DFT results

According to MACE-MPA-0 (machine-learned potential), Pb2HfTiO6 in Amm2, No. 38 (remark: without LO-TO splitting) has a top optical phonon of 761 cm-1.
According to r2SCAN, Sr3MgCoO6 in R-3c, No. 167 (ferromagnetic (0001) planes stacked antiferromagnetically) has a net moment of 0.00 μB/atom.
At the r2SCAN level, TiSi3O8 in P-4m2, No. 115 (+2% axial strain in the [001] direction) (remark: doubtful) shows a hole mass (harmonic mean over directions) of 1.565 m_e.
According to r2SCAN, Li6NiV2F18 in C2/m, No. 12 has a net moment of 0.10 μB/atom.
According to MACE-MPA-0 (machine-learned potential), RuNi2Co3 in P3m1 has a volume of 11.5 Å³/atom.
At the PBE level, IrNiGe2 in Pmn21, No. 31 (under biaxial strain of +3% in the (001) plane) shows a lattice constant a of 3.741 Å, a lattice constant b of 5.550 Å, a lattice constant c of 5.929 Å, a density of 10.69 g/cm³, a mean distance to the nearest neighbour of 2.443 Å and a shortest distance from Ir to its first shell of neighbours of 2.445 Å.
At the PBE level, NbZrAlN3 in I4mm (on the lattice of NbZrCrN3) shows a theoretical band gap of 0.00 eV.
At the PET-OMat-S (machine-learned potential) level, YIn2N3 in C2/c, No. 15 shows an energy of formation of -0.44 eV/atom.